V2Cr3Ru [R-3m], on the lattice of Ta2Cr3Ru by r²SCAN+SOC -> magnetic moment per atom 0.27 μB/atom
Co$_5$Ag$_3$ [P3m1, No. 156], magnetic ordering: ferromagnetic by r2SCAN -> magnetic moment per atom 1.15 μB/atom
Ni2CoTaO6 [R3] by AM05 -> magnetic moment per atom 0.40 μB/atom
GdAgSe$_2$ [I4$_1$md, No. 109], pressurized to 6 GPa by HSE06 -> magnetic moment per atom 1.75 μB/atom
Co$_2$GaGe [Fm-3m, No. 225], cell parameters taken from Co$_2$AlGe by r2SCAN -> magnetic moment per atom 0.34 μB/atom
ScMnCl$_5$ [C2/c, No. 15], ↑↑↓↓ spin order by r2SCAN -> magnetic moment per atom 0.00 μB/atom
CoNi$_7$B$_4$ [Amm2, No. 38] by PBEsol -> magnetic moment per atom 0.05 μB/atom
Co$_6$BSnPb [P4/nmm, No. 129] by PBEsol -> magnetic moment per atom 0.24 μB/atom
C$_4$H$_{12}$F$_2$CuN$_{20}$ [P4nc, No. 104] by rVV10 -> magnetic moment per atom 0.03 μB/atom
V4Pd4AgAu3 [C2] by PBEsol (remark: doubtful) -> magnetic moment per atom 0.01 μB/atom
Mg$_5$Mn$_2$Se$_3$Te$_4$ [R3m, No. 160] by HSE06 -> magnetic moment per atom 0.71 μB/atom
L10 MnGa, +2% [110] uniaxial strain by r2SCAN (remark: not the ground state) -> magnetic moment per atom 0.00 μB/atom
Pd$_3$FePt$_4$ [P4/mmm, No. 123] by HSE06 -> magnetic moment per atom 0.38 μB/atom
MnPd [P4/mmm, No. 123], ε$_{biax}$ = +3% in the (001) plane by PBEsol (remark: not the ground state) -> magnetic moment per atom 2.21 μB/atom
CoPd$_4$Zn [P4/mmm, No. 123] by rVV10 -> magnetic moment per atom 0.45 μB/atom
Co5Pd4Ni [P3m1], +2% uniaxial strain along [1-100] by OFR2 -> magnetic moment per atom 1.12 μB/atom
MgBeMn$_2$Te$_4$ [Cm, No. 8], +1.5% [010] uniaxial strain by r²SCAN50 -> magnetic moment per atom 0.00 μB/atom
Co$_2$PtPd [Pmmm, No. 47], cell parameters taken from Co$_2$PtCu by SOGGA -> magnetic moment per atom 1.05 μB/atom
TiVCr2N4 [Pmm2], at 4.5 GPa by mBEEF -> magnetic moment per atom 0.91 μB/atom
MgFeSn [P4/nmm, No. 129], parallel spin alignment by PBEsol -> magnetic moment per atom 0.74 μB/atom
Ru$_3$Ir$_3$Co [Cm, No. 8], 120° spiral spin structure by PBEsol -> magnetic moment per atom 0.00 μB/atom
VPtS$_4$ [Cm, No. 8], ++− spin pattern by LDA -> magnetic moment per atom 0.02 μB/atom
Fe$_3$CoPdIr [P3m1, No. 156] by HSE06 -> magnetic moment per atom 2.07 μB/atom
Mn2FePtNi4Pd4 [P1] by r2SCAN -> magnetic moment per atom 1.28 μB/atom